DFT results

Task: estimate the DD-RSH-CAM result for the point defect V(O) in ordered Sr0.5Ca0.5TiO3 (Pmc21, #26) (Wyckoff 2b, (x, y, z) = (0.5, 0.32, 0.49)) (remark: further charges may be stable).
Answer: trap depth E_c − E_t (+1/+2) 0.09 eV

Q: What does DD-RSH-CAM give for the point defect V(O) in ordered Ba0.5Sr0.5TiO3 (I4mm, #107) (Wyckoff 4b, (x, y, z) = (0, 0.5, 0.01)) (remark: further charges may be stable; By its imaginary polar vibration the perfect crystal would distort at 0 K, and these numbers are for the undistorted form)?
A: The trap depth E_c − E_t (+1/+2) is 0.55 eV.

Task: estimate the r2SCAN with HSE06 band edges result for the point defect Sr(i) in ordered Ba0.25Sr0.75O (Cmmm, #65) (remark: further charges may be stable).
Answer: trap depth E_c − E_t (+1/+2) 0.41 eV

Task: estimate the r2SCAN with HSE06 band edges result for Ta on Y's site in M'-YTaO4 (P2/c).
Answer: trap depth E_c − E_t (−3/−2) 0.12 eV

Q: What does r2SCAN with HSE06 band edges give for the point defect N(B) in Ca3BN3 (P4/mmm, #123) (remark: further charges may be stable)?
A: The trap depth E_c − E_t (−1/0) is 0.20 eV.

Task: estimate the r2SCAN with HSE06 band edges result for Ni on V's site in Ba2VN3 (Cmce).
Answer: trap depth E_c − E_t (−2/0) 0.63 eV

Q: What does DD-RSH-CAM give for the point defect H(i) in TiSn9O20 (C2/m, #12) (remark: further charges may be stable)?
A: The trap depth E_c − E_t (0/+1) is 0.60 eV.

Task: estimate the r2SCAN with HSE06 band edges result for the point defect Cl(O) in HfV2O7 (Pa-3, #205) (Wyckoff 24d, x = 0.06, y = 0.7, z = 0.41) (remark: further charges may be stable).
Answer: trap depth E_c − E_t (0/+1) 0.83 eV

Task: estimate the r2SCAN with HSE06 band edges result for the point defect O(i) in columbite-type SnO2.
Answer: trap depth E_c − E_t (0/+1) 1.67 eV

Q: What does r2SCAN with HSE06 band edges give for the point defect Ti(Sr) in cubic SrTiO3 (Pm-3m, #221) (remark: further charges may be stable; The perfect crystal gains by a distortion that a defect or a carrier set off in another calculation, so it is probably unstable at 0 K, and these numbers are for the undistorted form)?
A: The trap depth E_c − E_t (+1/+2) is 0.62 eV.

Q: What does r2SCAN with HSE06 band edges give for the point defect Co(Al) in AgCd2AlO4 (I-42m, #121)?
A: The trap depth E_c − E_t (0/+1) is 0.15 eV.

Q: What does r2SCAN+rVV10 with HSE06 band edges give for the point defect C(N) in ordered Ba1.5Sr1.5SbN (P63/mmc, #194)?
A: The trap depth E_c − E_t (−1/0) is 0.45 eV.

Task: estimate the r2SCAN with HSE06 band edges result for the point defect Mn(Pt) in PtF4 (Fdd2, #43).
Answer: trap depth E_c − E_t (−1/0) 0.47 eV

Q: What does r2SCAN with HSE06 band edges give for the point defect Ti(i) in Ti3O3N2 (Cm, #8)?
A: The trap depth E_c − E_t (+2/+3) is 0.63 eV.

Task: estimate the r2SCAN with HSE06 band edges result for the point defect Cl(O) in Ba4Nb2O9 (P63/m, #176) (atomic position 12i: 0.11, 0.36, 0.61).
Answer: trap depth E_c − E_t (0/+1) 1.25 eV and trap depth E_c − E_t (−1/0) 0.87 eV

Q: What does r2SCAN with HSE06 band edges give for the point defect Fe(Ta) in SrGaTaO5 (C2/c, #15)?
A: The trap depth E_c − E_t (−3/−2) is 0.29 eV.

Task: estimate the r2SCAN with HSE06 band edges result for the point defect V(N) in Hf2N2S (Immm, #71).
Answer: trap depth E_c − E_t (−2/−1) 0.17 eV, trap level E_t − E_v (−3/−2) 3.17 eV and trap depth E_c − E_t (−3/−2) 0.03 eV

Task: estimate the DD-RSH-CAM result for the point defect H(i) in BaTiO3 (C2221, #20) (remark: further charges may be stable).
Answer: trap depth E_c − E_t (0/+1) 0.36 eV

Q: What does r2SCAN with HSE06 band edges give for the point defect Mn(i) in AgMnO4 (P21/c, #14)?
A: The trap depth E_c − E_t (0/+1) is 0.47 eV.

Task: estimate the r2SCAN with HSE06 band edges result for the point defect Cr(Zn) in Ba2ZnO3 (C2/c, #15).
Answer: trap depth E_c − E_t (−2/−1) 0.33 eV

Task: estimate the r2SCAN with HSE06 band edges result for interstitial Cu in ZrO2 (Pca21) (remark: further charges may be stable).
Answer: trap depth E_c − E_t (+2/+3) 4.61 eV

Task: estimate the r2SCAN with HSE06 band edges result for the point defect Pr(Ba) in Ba2(BO3)Br (P-3m1, #164) (Wyckoff 2d, x = 1/3, y = 2/3, z = 0.07) (remark: further charges may be stable; 4f levels left out).
Answer: trap depth E_c − E_t (0/+1) 0.73 eV

Task: estimate the r2SCAN with HSE06 band edges result for the point defect Cd(i) in ordered Hg0.5Cd0.5O (R-3m, #166) (remark: further charges may be stable).
Answer: trap depth E_c − E_t (+1/+2) 0.20 eV

Task: estimate the r2SCAN+rVV10 with HSE06 band edges result for the point defect Cl(O) in PtOF2 (Pca21, #29) (remark: further charges may be stable).
Answer: trap depth E_c − E_t (0/+1) 0.77 eV

Q: What does HSE06 hybrid DFT give for the point defect H(i) in t-Te?
A: The trap depth E_c − E_t (0/+1) is 0.06 eV and the trap depth E_c − E_t (−1/0) is 0.01 eV.

Q: What does DD-RSH-CAM give for Ti on Mg's site in geikielite (MgTiO3) (R-3)?
A: The trap depth E_c − E_t (+1/+2) is 2.43 eV.

Q: What does r2SCAN with HSE06 band edges give for V on Ga's site in ZnInGaO4 (R3m) (remark: this method failed its lab check on such levels)?
A: The trap depth E_c − E_t (0/+1) is 0.29 eV.

Task: estimate the r2SCAN with HSE06 band edges result for Mn on Mg's site in SrMgP3O2N5 (P21/c).
Answer: trap depth E_c − E_t (−3/−1) 0.28 eV

Task: estimate the HSE06 hybrid DFT result for the point defect V(C) in C11H16Cl3N5Pd (P-1, #2).
Answer: trap depth E_c − E_t (−2/−1) 0.20 eV

Q: What does r2SCAN with HSE06 band edges give for the point defect Tm(Mg) in Mg3V2O8 (R-3m, #166) (remark: further charges may be stable; 4f levels left out)?
A: The trap depth E_c − E_t (0/+1) is 0.89 eV.

Task: estimate the DD-RSH-CAM result for the point defect H(i) in PbTi3O7 (P21/m, #11).
Answer: trap depth E_c − E_t (0/+1) 0.59 eV and trap depth E_c − E_t (−1/0) 0.48 eV

Q: What does r2SCAN with HSE06 band edges give for the point defect Th(i) in ThOSe (P4/nmm, #129) (remark: further charges may be stable)?
A: The trap depth E_c − E_t (+2/+3) is 0.19 eV.